Calculated properties

otherwise H-covered diamond(111), reaction NH3(g) → NH2* + H* (dissociative adsorption) at two neighbouring top atoms (bare C and bare C), 0.88 nm² cell by r²SCAN+rVV10 (remark: its electronic state is in doubt) → Bader charge of reacting N (TS) -0.90 e, Bader charge of reacting H (TS) 0.23 e